Simulation summary

| crystal | system | method | remark | minimum removal energy over the sites sampled, any ligands coming from the surface [eV] |
|---|---|---|---|---|
| bare Al(111) following oxygen adsorption, 1.2 × 10¹⁴ cm⁻² O added | removal of one surface atom as AlO(g), periodic surface cell, 0.83 nm² in area | RPBE//r2SCAN+rVV10 | not checked against measurements; an upper bound | 5.09 |
| TiN(100) + 22.4 O/nm² (adsorbed on the bare surface) | removal of one surface atom as Ti(g), periodic surface cell, 0.71 nm² in area | rev-vdW-DF2//r2SCAN+rVV10 | not checked against measurements; a rebuilt layer, which a real surface needn't reach; an upper bound; the slab may be too thin | 10.23 |
| 4H-SiC(0001), with one H on each top Si atom, after replacing 12.2 H per nm² by F | removal of one surface atom as SiF(g), periodic surface cell, 0.98 nm² in area | r2SCAN+rVV10 | not checked against measurements; a rebuilt layer, which a real surface needn't reach; an upper bound; on the hexagonally stacked one of this polytype's two terraces | 9.62 |
| initially bare Cu(100), after adsorbing 15.8 H per nm² | removal of one surface atom as Cu(g), 1.01 nm² cell | r2SCAN+rVV10 | not checked against measurements; a rebuilt layer, which a real surface needn't reach; an upper bound | 3.95 |
| initially bare Si(100), with buckled dimers (p(2×2)), after adsorbing 3.4 Br per nm² | removal of one surface atom as SiBr2(g), 1.18 nm² cell | RPBE//r2SCAN+rVV10 | not checked against measurements; an upper bound | 4.13 |
| pristine a-InGaZnO4 after adsorption of 3.4 H/nm² | removal of one surface atom as H2O(g), periodic surface cell, 1.16 nm² in area | rev-vdW-DF2//r2SCAN+rVV10 | not checked against measurements; a rebuilt layer, which a real surface needn't reach; an upper bound; one patch of a glass that a learned potential made | 2.06 |
| initially bare α-MoO3(010), after adsorbing 7.0 HF per nm² | removal of one surface atom as H2O(g), 1.29 nm² cell | RPBE//r2SCAN+rVV10 | not checked against measurements; a rebuilt layer, which a real surface needn't reach; an upper bound; the slab may be too thin | 0.38 |
| Si0.5Ge0.5(100)-(2×1) with one H per dimer atom, after substituting Cl for 0.8 H per nm² | removal of one surface atom as SiCl(g), periodic surface cell, 1.23 nm² in area | RPBE//r2SCAN+rVV10 | not checked against measurements; an upper bound; one random arrangement of the alloy | 4.51 |